Computed values

At the DFT-r2SCAN level, InAl3P2SbAs in Amm2 (at 4.5 GPa) shows a longest In bond length in the first coordination shell of 2.655 Å and a relative volume variation of -5.552 %. At the DFT-r2SCAN level, AuInTe2 in #1 shows a longest In bond length in the first coordination shell of 2.936 Å. According to DFT-r2SCAN, BaPtInSn2 in Imm2 (+1.6% biaxial strain in the (001) plane) has a longest In bond length in the first coordination shell of 2.735 Å and a lattice strain Δd/d_0 of the (001) planes of -1.523 %. According to DFT-r2SCAN, InAl4Sb5 in Imm2 has a longest In bond length in the first coordination shell of 2.826 Å. According to DFT-HSE06, In3Ga2P4As in Imm2 (-1.5% biaxial strain in the (001) plane) has a longest In bond length in the first coordination shell of 2.594 Å and a lattice strain Δd/d_0 of the (001) planes of 1.438 %. According to DFT-r2SCAN, InAl3P4 in Amm2 (at 3 GPa) has a longest In bond length in the first coordination shell of 2.491 Å and a relative volume variation of -3.251 %. At the DFT-r2SCAN level, Cu2In in #63 (at 2 GPa) shows a longest In bond length in the first coordination shell of 3.416 Å and a relative volume variation of -2.077 %. At the DFT-r2SCAN level, perovskite bismuth indate in #33 shows a longest In bond length in the first coordination shell of 2.292 Å. At the DFT-r2SCAN level, wolframite-type InVO4 in P2/c (-3% biaxial strain in the (001) plane) shows a longest In bond length in the first coordination shell of 2.226 Å and a lattice strain Δd/d_0 of the (001) planes of 2.589 %. According to DFT-r2SCAN, InGaP2 in #65 (at 1.5 GPa) has a longest In bond length in the first coordination shell of 2.569 Å and a relative volume variation of -2.025 %. According to DFT-HSE06, indium tantalate (InTaO4) in #65 ((001) in-plane biaxial strain of +1.5%) has a longest In bond length in the first coordination shell of 2.277 Å and a lattice strain Δd/d_0 of the (001) planes of -0.830 %. At the DFT-r2SCAN level, IrIn2 in C2/m (+1.5% biaxial strain in the (001) plane) shows a longest In bond length in the first coordination shell of 3.273 Å and a lattice strain Δd/d_0 of the (001) planes of -1.692 %. According to DFT-r2SCAN, WInO4 in #65 ((001) in-plane biaxial strain of +2%) has a longest In bond length in the first coordination shell of 2.196 Å and a lattice strain Δd/d_0 of the (001) planes of -1.839 %. At the r²SCAN+D3(BJ) level, InAlGa2TeSe3 in #8 ((100) in-plane biaxial strain of +0.8%) shows a longest In bond length in the first coordination shell of 2.766 Å and a lattice strain Δd/d_0 of the (100) planes of -0.571 %. At the DFT-r2SCAN level, indium disilicate (In2Si2O7) in #12 (uniaxial strain ∥ [010]: -2.4%) shows a longest In bond length in the first coordination shell of 2.254 Å and an avg. transverse strain ε_T of 0.750 %. According to DFT-r2SCAN, RbK2InCl4 in #10 ((001) in-plane biaxial strain of +0.75%) has a longest In bond length in the first coordination shell of 3.241 Å and a lattice strain Δd/d_0 of the (001) planes of -0.943 %. At the DFT-r2SCAN level, InAl3N3As in #6 (at 16 GPa) shows a longest In bond length in the first coordination shell of 2.448 Å and a relative volume variation of -9.057 %. According to DFT-r2SCAN, Pd2InF8 in #12 (uniaxial strain ∥ [010]: +0.5%) has a longest In bond length in the first coordination shell of 2.090 Å and an avg. transverse strain ε_T of -0.178 %. At the r²SCAN+D3(BJ) level, InGaSe2I2 in #8 ((010) in-plane biaxial strain of -0.75%) shows a longest In bond length in the first coordination shell of 2.688 Å and a lattice strain Δd/d_0 of the (010) planes of 0.229 %. At the DFT-r2SCAN level, CsTlIn2I4 in P2/m (+1% uniaxial strain along [010]) shows a longest In bond length in the first coordination shell of 3.602 Å and an avg. transverse strain ε_T of -0.400 %. At the DFT-r2SCAN level, CuInSSe in #24 (uniaxial strain ∥ [001]: -0.75%) shows a longest In bond length in the first coordination shell of 2.594 Å and an avg. transverse strain ε_T of 0.296 %.